Calculated properties

Crystal & Symmetry & System & Method & Remark & Result \\
\hline
3C-SiC & F-43m & interstitial Si, 3C polytype, charge +4, Td symmetry, atom: the defect's Si, with 4 C and 6 Si as neighbours & DFT (r2SCAN) & - & single-atom (Einstein) wavenumber (stiffest axis, with all other atoms held) 561 cm-1; single-atom (Einstein) wavenumber (middle axis, with all other atoms held) 561 cm-1; single-atom (Einstein) wavenumber (softest axis, with all other atoms held) 559 cm-1 \\
V2AlC & P63/mmc & (0001) surface, MAX-phase structure, 26.2 Å slab, relaxed in the 1×1 cell, cut between atomic planes 2.15 Å apart, with V outermost on one side and Al on the other, on the side cut with Al outermost, for the V atom 2.15 Å below the outermost atom & DFT (r2SCAN) & r2SCAN probably overstates the clean faces' magnetism & outward displacement from the bulk site 0.00 Å; lateral displacement from the bulk site 0.00 Å; Bader charge 1.02 e; shortest V-C distance 2.007 Å; atomic magnetic moment 0.00 μB \\